Simulation summary

1. reduced-density amorphous InGaZnO4 (ρ = 4.75 g cm⁻³), Ga atom (bonded to 4 O; 3.37 Å from the defect) at interstitial H (charge -1; as H on metal; nearest metals In at 1.9 Å, Zn at 1.9 Å, In at 2.3 Å, Ga at 3.1 Å and In at 3.3 Å): r2SCAN (remark: such values missed their lab check; a learned potential made the glass; usually not the lowest form at this charge; includes a lasting rearrangement of the glass) quadrupole coupling C_Q of ⁷¹Ga 18.8 MHz, field-gradient asymmetry η 0.84